Simulation summary

Calculations on MgGa6Al in #123 with HSEsol yield a computed E_gap of 0.00 eV.

Calculations on Y6Ga2CN in #123 with HSE06 yield a computed E_gap of 0.00 eV.